We ran DFT-r2SCAN on the H_i–H_i defect pair in cubic Mo (space group Im-3m) (108-site supercell, H–H distance 1.62 Å, 3 shared host neighbors, each H coordinated by 4 Mo) (remark: not checked against measurements) and found that its binding energy (positive for attraction) is -0.430 eV.